Calculated properties

[rMS-RPBEl] monoclinic Ca2IrGaO6 in #12: density of states within about 0.4 eV of the Fermi level = 0.391 states/eV per atom, spin polarisation near the Fermi level = -51.24 %, largest spin moment on one atom = 1.071 μB
[r2SCAN+D3(BJ)-ATM] orthorhombic YTaO4 in #31, neutral yttrium vacancy (V_{Y}), 24-atom simulation cell: net spin moment of the cell = 3 μB, largest spin moment on one atom = 0.876 μB
[LDA] rhombohedral Ba2RhNi in #160, neutral barium vacancy (V_{Ba}) (site 1 of 2), 28-atom simulation cell: density of states within about 0.4 eV of the Fermi level = 1.121 states/eV per atom, net spin moment of the cell = 0.001 μB, largest spin moment on one atom = 0.001 μB
[GGA-PBEsol] CaF2 in Pnma, Na substituting for Ca, 1 in 8: substitution energy = 6.83 eV
[r2SCAN+rVV10] trigonal Li2ReI6 in #162 (remark: not the ground state): volume = 32.8 Å³ per atom
[BEEF-vdW] KAuC2 in P4/mmm, (110) surface, 14.9 Å film: electron affinity = 3.11 eV
[GGA-PBEsol] orthorhombic CsRb3C4O4 in #38 (remark: doubtful: the cell and its end members may not have kept one structure): energy of mixing from CsCO and RbCO in the I4/mmm structure = 6.369 meV/atom
[HSE12] orthorhombic Y2Se2Te(1 0 0) surface in #71, 8.4 Å thick: ionization potential = 5.18 eV
[r²SCAN] Mg2InN in P63/mmc, (11-20) surface, 6.4 Å film: mean distance to the nearest neighbour = 2.224 Å, distance between the film's outermost nuclei = 4.560 Å, shortest distance between two atoms = 1.971 Å
[GGA-PBEsol] In2Al4P5Sb in P3m1, neutral Al vacancy (site 4 of 4), 36-atom cell, from the pure elements (remark: doubtful): formation energy = 4.31 eV
[LDA] orthorhombic ordered Mg0.5Zn0.5O in #21, neutral magnesium vacancy (V_{Mg}) (site 2 of 2), 24-atom simulation cell: net spin moment of the cell = 2 μB, largest spin moment on one atom = 0.479 μB
[HSE06] orthorhombic TiNb3Mo4 in #47: density of states within about 0.4 eV of the Fermi level = 0.790 states/eV per atom